Simulation summary

HISS gives interstitial Si near the interface of Si4O5N2 on Si(001) (1.6 Å into the Si from interface 1, bonded to 1 N + 1 O + 1 Si at charge +2, bonded to 2 Si at charge -1) (remark: one site in one model; one charge is only metastable; the defect moves or rebonds away from this site; the same calculation in HSE06 missed its lab check) an ε(+1/0) − E_VBM, Si of -0.94 eV.
hybrid DFT (HSE06) gives a Si vacancy near the interface of a HfO₂/SiO₂ stack on Si(110) (6.5 Å into the Si from interface 4, the lower (110) face of Si against SiO2, at a site bonded to 4 Si) (remark: one site in one model; a nearby site is lower; a lower state of another sort isn't counted; this method missed its lab check) an ε(-1/-2) − E_VBM, Si of 0.88 eV, an E_c − E(-1/-2), Si of 0.24 eV, an ε(-1/-2) − E_VBM, a-HfO₂ of 3.45 eV, an E_c − E(-1/-2), amorphous HfO₂ of 2.10 eV, an ε(-1/-2) − E_VBM, a-SiO₂ of 4.46 eV and an E_c − E(-1/-2), amorphous SiO₂ of 3.02 eV.
DFT (r2SCAN) predicts that interstitial hydrogen near the interface between SiO₂ and Si(111) (depth 0.8 Å in Si (interface 1), bonded to 2 Si in charge state +1 and to 1 Si in charge state -1) (remark: one site in one model; a metastable level in HSE06; its depth differs with its charge; the same calculation in HSE06 missed its lab check) has an ε(0/-1) − E_VBM, Si of 0.63 eV.
hybrid DFT (HSE06) gives an O vacancy near the interface of Al2O3 on Si(001) (1.0 Å into the amorphous Al2O3 from interface 2, the lower (001) face of Si against Al2O3, at a site bonded to 2 Al + 1 Si) (remark: one site in one model; one charge is only metastable; a nearby site is lower; a lower state of another sort isn't counted; this method missed its lab check) an ε(+1/0) − E_VBM, Si of -0.76 eV, an E_c − E(+1/0), Si of 1.88 eV, an ε(+1/0) − E_VBM, a-Al₂O₃ of 2.59 eV and an E_c − E(+1/0), amorphous Al₂O₃ of 2.85 eV.
HISS gives a Si vacancy near the interface of a ZrO₂/SiO₂ stack on Si(001) (SiO₂/Si(001) interface 1 at the upper face of the Si, 7.2 Å deep in Si, site with Si coordination number 4) (remark: one site in one model; a nearby site is lower; a lower state of another sort isn't counted; the same calculation in HSE06 missed its lab check) an ε(+1/0) − E_VBM, Si of 0.58 eV.
DFT (r2SCAN) gives a Si vacancy near the interface of Si2N2O on Si(001) (2.1 Å into the Si from interface 2, at a site bonded to 4 Si) (remark: one site in one model; one charge is only metastable; the same calculation in HSE06 missed its lab check) an ε(+2/+1) − E_VBM, Si of -0.35 eV, an ε(+1/0) − E_VBM, Si of -0.06 eV and an ε(0/-1) − E_VBM, Si of 0.87 eV.
DFT (r2SCAN) predicts that a single Si vacancy in the near-interface region of HfO₂ on (001)-oriented Si (8.5 Å into the Si from interface 2, the lower (001) face of Si against HfO2, at a site bonded to 4 Si) (remark: one site in one model; the same calculation in HSE06 missed its lab check) has an ε(0/-1) − E_VBM, Si of 0.49 eV.
HISS gives an N vacancy near the interface of Si3N4 on Si(111) (3.2 Å into the amorphous Si3N4 from interface 1, at a site bonded to 3 Si) (remark: one site in one model; the same calculation in HSE06 missed its lab check) an ε(+1/0) − E_VBM, Si of 0.41 eV and an ε(0/-1) − E_VBM, Si of 1.16 eV.